{"formula": "indium zinc oxide (amorphous, 5 In per 1 Zn)", "case": "O atom (bonded to 3 In; 3.50 Å from the defect) at an O vacancy (charge +2; the missing O was bonded to 2 In and 1 Zn; nearest metals In at 1.9 Å, Zn at 2.0 Å, In at 2.2 Å, In at 3.0 Å and In at 3.2 Å)", "xc": "HSE06 on r2SCAN geometries", "remark": "such values missed their lab check; a learned potential made the glass; the structure isn't a minimum in HSE06", "¹⁷O QCC (C_Q) [MHz]": 5.25}